Computed values

crystal  case  method  remark  result
alpha-cristobalite SiO<sub>2</sub> (101) surface carrying 4.9 × 10¹⁴ single silanols/cm²  band of the O-H stretch of hydrogen-bonded OH bonded to Si (one mode per cell) at the reacting site after the step O-H* + MoOCl4 → O-MoOCl3* + HCl, 1.6 nm² cell  PBEsol  not checked against measurements; the product may have lower forms  infrared intensity (per cell, field normal to the surface) 190 km/mol
Ru(0001) with 0.25 ML of O in hcp hollows, (2×2)  band of the C-C stretch of CH bonded to two C and Pt (mixed with the bend of CH bonded to two C and Pt; the 2nd highest in wavenumber of 4 such; one mode per cell) at the reacting site after the step Pt(MeCp)Me3 → C9H15Pt* + H* (Pt(MeCp)Me3 dissociates at a C-H bond of the ring's methyl), 1.0 nm² cell  PBEsol  not checked against measurements; the product may have lower forms  infrared intensity (per cell, field normal to the surface) 5.7 km/mol
a-InGaZnO<sub>4</sub> surface at a coverage of 6.9 OH/nm²  band of the O-H stretch of hydrogen-bonded OH bonded to Ga and In (one mode per cell) at the reacting site before the step O-AlCl2* + H2O → O-AlCl(OH)* + HCl (earlier: AlCl3 monomer binds at O-H and loses Cl as HCl), 1.2 nm² cell  PBEsol  not checked against measurements; one small patch, and a learned potential made the glass; rough, from few k-points  infrared intensity (per cell, summed over both in-plane directions) 2300 km/mol
amorphous Si3N4 with 4.3 NH2 and 4.3 NH per nm²  band of the C-H stretch of CH3 bonded to N (the 2nd highest in wavenumber of 3 such; one mode per cell) at the reacting site after the step N-H* + Hf(NMe2)4 → N-Hf(NMe2)3* + HNMe2, 1.2 nm² cell  r2SCAN+rVV10  not checked against measurements; one small patch, and a learned potential made the glass; the product may have lower forms  infrared intensity (per cell, field normal to the surface) 1.1 km/mol
H-terminated Si(100)-(2×1) (one H per dimer atom)  band of the Si-H stretch of SiH bonded to three Si (the 3rd highest in wavenumber of 3 such; one mode per cell) at the reacting site after the step Si-H* + Ir(acac)3 → Si-Ir(acac)2* + Hacac, 1.2 nm² cell  PBEsol  not checked against measurements; the product may have lower forms  infrared intensity (per cell, field normal to the surface) 9.3 km/mol